Simulation summary

At the LDA level, SnC2Si5 (Cm) shows a density of states within about 0.4 eV of the Fermi energy of 0.232 states/eV per atom.